Calculated properties

We ran r2SCAN meta-GGA on neutral Vac(Ge) in cubic FeGe (in the germanium-rich limit) (remark: ends as Fe on Ge's site beside a vacancy of Fe) and found that its formation energy E_f is 0.86 eV.